Calculated properties

| Formula | System | Method | Remark | Result |
|---|---|---|---|---|
| HCl adsorbate on NH2/NH-terminated β-Si3N4(10-10) (4.5 NH2 nm⁻², 4.5 NH nm⁻²) | adsorbed as the whole molecule, 0.76 per square nanometre | r²SCAN+rVV10 | at best metastable, as a reacted form is lower in r2SCAN+rVV10 | smallest interatomic distance between non-bonded adsorbate Cl and surface H atoms 2.65 Å; maximum change in Cl–H bond length upon adsorption 0.004 Å |
| BCl3 adsorbate on 4H-SiC(0001) with a complete Si–H termination layer | adsorbed as the whole molecule, 1.02 per square nanometre | r²SCAN+rVV10 | - | smallest interatomic distance between non-bonded adsorbate Cl and surface H atoms 3.20 Å; maximum change in B–Cl bond length upon adsorption 0.001 Å |
| Cl2 adsorbed on CH3-terminated Si(111), with one CH3 on each top Si atom | adsorbed as the whole molecule, 0.87 per square nanometre | r²SCAN+rVV10 | the gap nearly closes, so it's sensitive to the cell and method | smallest interatomic distance between non-bonded adsorbate Cl and surface H atoms 3.03 Å; largest-magnitude change in Cl-Cl bond length on adsorption (signed) 0.024 Å |
| HCl adsorbed on hydroxylated MgO(111), with 13.1 bridging OH per nm² | adsorbed as the whole molecule, 1.09 per square nanometre | r²SCAN+rVV10 | at best metastable, as a reacted form is lower in r2SCAN+rVV10 | smallest interatomic distance between non-bonded adsorbate Cl and surface H atoms 2.67 Å; maximum change in Cl–H bond length upon adsorption 0.003 Å |
| SiMe2Cl2 adsorbed on α-cristobalite SiO2(101) with 2.4 OSiMe3 and 2.4 OH per nm² | adsorbed as the whole molecule, 0.61 per square nanometre | r²SCAN+rVV10 | one of several forms of this termination | smallest interatomic distance between non-bonded adsorbate Cl and surface H atoms 2.87 Å; maximum change in Si–Cl bond length upon adsorption 0.013 Å |